Calculated properties

compound, symmetry, theory, volume [Å³ per atom]
platinum germanide (Pt₁₇Ge₉), "Amm2, No. 38", r2SCAN, 15.9
LaTi3NbN5, Pmmn, r2SCAN, 11.3